Computed values

PBEsol ΔSCF on r2SCAN+rVV10 geometries run on pristine Ir(111), surface Ir atom (bonded to H and 9 Ir, and to Se of the adsorbate; 0.1 Å above the adsorbate-free surface's top heavy atom) beside reacted H2Se (split into Se (on Ir) and 2 × H (on Ir)), coverage 0.98 per nm² (remark: its lab check passed, but had no case like this; other products may be lower) finished: Ir 4f7/2 core-level binding energy relative to E_F (calibrated against one experimental peak) = 60.55 eV, E_B(Ir 4f7/2) − E_B(substrate Ir 4f7/2) = -0.25 eV